Computed values

- amorphous InGaZnO₄, O atom (neighbours Ga at 1.87 Å (which has 4 O), In at 2.16 Å (5 O), Zn at 2.26 Å (5 O), In at 2.34 Å (5 O); 2.39 Å from the defect) at an O vacancy (charge +2; the missing O was bonded to 3 In and 1 Zn; nearest metals Zn at 1.7 Å, In at 2.2 Å, In at 2.3 Å, Ga at 3.1 Å and Ga at 3.3 Å): HSE06 ΔSCF on r2SCAN geometries (remark: not checked against measurements; a learned potential made the glass; includes a lasting rearrangement of the glass; without the cell's charged background, about 0.2 eV higher per unit of positive charge) O 1s XPS binding energy shift vs. the mean over O atoms in the defect-free film 0.25 eV